Compound & Symmetry & System & Functional & Remark & Result \\
\hline
an isolated pair of neutral Ne and As atoms & - & lowest electronic state found, relative to the separate atoms & scalar-relativistic LDA & not checked against measurements & pair potential V(r) at r = 2.8 Å 0.024 eV; pair potential V(r) at r = 3 Å -0.012 eV; pair potential V(r) at r = 3.25 Å -0.025 eV \\
HfO$_{4}$Zr & No. 7 & magnesium at the hafnium position (MgHf), polar orthorhombic phase, Hf and Zr in alternate (001) planes, charge -1, spin 1/2, about C1 symmetry, nucleus: O with 1 Hf at 1.99 Å, 1 Zr at 2.08 Å and 1 Mg at 2.16 Å, 2.67 Å from the atom with the most spin & DD-PBE0 on HSE06 geometries & - & ¹⁷O isotropic hyperfine coupling constant -6.50 MHz; b(¹⁷O) in A∥ = a + 2b -7.30 MHz; ¹⁷O C$_{Q}$ -0.88 MHz; N↑ − N↓ in the atom's Voronoi cell 0.041 electrons \\
EtOH adsorbed on a free monolayer of WS2 & - & undissociated, 0.72 molecules/nm² & r2SCAN+rVV10 & not checked against measurements & energy of adsorption, negative when adsorption is favorable -0.29 eV \\
hydroxylated (-111) surface of monoclinic ZrO$_{2}$, with 4.5 bridging OH groups per nm² & - & reaction [C4H10O3P]H* + Hf(NMe2)4 → [C4H10O3P]Hf(NMe2)3* + HNMe2 (Hf(NMe2)4 = tetrakis(dimethylamido)hafnium) at a full inhibitor layer of butylphosphonic acid (bound by BuPO3H2 + OH* → PC4H10O3* + H2O; 4.5 per nm²), 1.33 nm² surface unit cell, gas-phase pressure of 10 Pa & transition-state theory on optB88-vdW//r2SCAN+rVV10 & not checked against measurements; a product has no bond to the surface, and might desorb; an unconfirmed saddle; other bonds change too; the reference layer relaxed to a lower form; the separated products may be too high; with estimated vibrations & base-10 logarithm of the per-site net rate in s⁻¹ at 150 °C, assuming no competing reactions 0.1; base-10 logarithm of the per-site net rate in s⁻¹ at 250 °C, assuming no competing reactions -0.9; base-10 logarithm of the per-site net rate in s⁻¹ at 350 °C, assuming no competing reactions -1.6 \\